| compound | space group | theory | volume [A^3/atom] |
|---|---|---|---|
| CaMn5P3 | Cmcm, #63 | r2SCAN | 15.3 |
| MnCr2TiSe6 | R3, #146 | r2SCAN | 20.9 |
| C18H18Eu2N2O22 | P-1, #2 | r²SCAN+rVV10 | 9.8 |
| CsAgZnSe2 | Cmme, #67 | r²SCAN+rVV10 | 28.3 |
| Fe2OCl2 | Fddd, #70 | r²SCAN+U | 17.0 |
| Nb5Rh6Cu | Immm, #71 | r2SCAN | 15.2 |
| MgSn4Se5 | R-3m, #166 | r²SCAN+rVV10 | 25.7 |
| orthorhombic CsFeO2 | - | r²SCAN+U | 18.5 |
| NbV3Ru4 | P4/mmm, #123 | r2SCAN | 14.0 |
| CrNi2 | Cmcm, #63 | r2SCAN | 11.1 |
| HfFePt2 | P4/mmm, #123 | r2SCAN | 15.4 |
| Sr2Rh2ZnGa | Ibam, #72 | r2SCAN | 22.7 |
| Ca4AgAuN | Cmcm, #63 | r2SCAN | 24.6 |
| Y2Pd4GaSi3 | P-4m2, #115 | r2SCAN | 17.4 |
| SrPdZnSb2 | P4/nmm, #129 | r2SCAN | 24.2 |
| Zr2Ti5Co2Pd | P4/mbm, #127 | r2SCAN | 16.6 |
| GaRuSbO6 | P42nm, #102 | r2SCAN | 10.7 |
| Tl2WOCl5 | I4mm, #107 | r²SCAN+U+rVV10 | 25.0 |
| Na3PaZr2Se6 | P-1, #2 | r2SCAN | 23.8 |
| K3PuSe4 | P2/c | r²SCAN+rVV10 | 31.6 |
| Ba5Pt2In | I4/mcm, #140 | r2SCAN | 37.6 |
| FeSc2TiO6 | P1, #1 | r²SCAN+U | 11.1 |
| Ca7Sb3N2 | I4/mmm | r²SCAN+rVV10 | 24.4 |
| LaCuZnFeO6 | Pc, #7 | r²SCAN+U | 11.1 |
| palladium(II) disulfate | P21/c, #14 | r2SCAN | 13.3 |
| Li8HgAl2 | R-3m | r2SCAN | 17.0 |
| Sr2NiIn2Sn4 | I4/mmm | r2SCAN | 26.1 |
| Ca4SeS3 | P2/c | r2SCAN | 23.8 |
| La7CoPt4 | Cm, #8 | r2SCAN | 28.8 |
| (CH3NH3)2NaRuBr6 | C2/m, #12 | r²SCAN+rVV10 | 13.8 |
| Y3BiS6 | P21/m, #11 | r2SCAN | 24.0 |
| CaLa2FeO6 | C2/m, #12 | r²SCAN+U | 13.4 |